We ran TM on In(Al) in intermetallic Ca2MgAl3 in #166 (substitution level 1/24) (remark: doubtful: it includes the strain energy of another functional's geometry) and found that its substitutional energy is -0.2 eV.
We ran hybrid DFT (HSE06) on Ca(La) (9-fold site) in lanthanum platinum germanide La2Pt2Ge3 in #11 (substitution level 1/8) and found that its substitutional energy is 1.1 eV.
We ran DFT-LDA on neutral O(i) in titanium platinum germanide Ti2Pt9Ge in #123 (24-atom supercell, referenced to the pure elements) (remark: doubtful: it includes the strain energy of another functional's geometry) and found that its formation enthalpy is 2.9 eV.
When In2Ga3PAs4 (100) in #44 (8.2 Å thick) is calculated with DFT (PBEsol), the surface energy per unit area is 0.6 J m-2.
When neutral Va(O) (4-fold site) in manganese pyrovanadate in #2 (66-atom supercell) is calculated with DFT (PBEsol), the total spin magnetic moment of the cell is 62 Bohr magnetons and the maximum atom-resolved spin moment is 3.957 Bohr magnetons.
We ran MACE-MPA-0+D3(BJ) (machine-learned potential) on a 2D sheet of SbS2 in #12 (1L) and found that its energy of cleavage is 0.5 J m-2.
When a neutral Cu interstitial in Mg3ZnO4 in Imm2 (32-atom cell) is calculated with hybrid DFT (HSE06), the calculated largest spacing between adjacent energy levels near the Fermi level is 2.917 eV and the calculated HOMO-LUMO gap is 0.000 eV.
When the (100) surface of cesium gold hydride Cs2AuH5 in #107 (15.5 Å thick) is calculated with HSEsol, the calculated electronic band gap is 2.2 eV.
When Fe(Ga) (site 6 of 7) in Ga7AlP2As6 in #160 (substitution level 1/21) is calculated with DFT (PBEsol) (remark: doubtful: it relaxed to a cell whose proportions differ from the given one's by over 8%), the substitutional energy is 1.9 eV.
We ran DFT-LDA on intermetallic FePt2Au (110) in #123 (7.8 Å thick) and found that its D(E) averaged from about 0.2 eV below to about 0.2 eV above E_F is 0.891 states/eV per atom, its degree of spin polarisation around E_F is -31.17 % and its maximum atom-resolved spin moment is 3.025 Bohr magnetons.
We ran DFT (r2SCAN) on the (010) surface of Sr3Cd2P4 in C2/m (4.3 Å film) and found that its electron affinity (EA) is 2.5 eV.
We ran r²SCAN+rVV10 on Te(Cl) (site 1 of 3) in tungsten tetrachloride in #12 (substitution level 1/24) and found that its lattice parameter a is 11.88 Å, its cell length b is 6.519 Å, its c-axis lattice parameter is 8.090 Å, its average bond length at the dopant site (2 nearest neighbors) is 2.591 Å and its ΔV/V (per-atom volumes) is 2.886 %.
We ran HISS on the (100) surface of Li2MnTeO6 in C2 (9.5 Å film) and found that its calculated electronic band gap is 3.8 eV.
We ran PBEsol+DMFT on the lithium lead niobium oxide Li5PbNb2O8 in #3 (well-separated dopants) and found that its largest long-lived d-shell local moment in the paramagnetic state is 0.359 Bohr magnetons and its highest instantaneous on-site magnetic moment of the d electrons is 1.447 Bohr magnetons.
We ran DFT (r2SCAN) on CaBSi (11-20) in #187 (8.8 Å thick) and found that its surface energy per unit area is 1.5 J m-2.
When the (001) surface of nickel copper telluride NiCuTe in #129 (17.3 Å thick) is calculated with HSE03, the work function φ is 4.4 eV.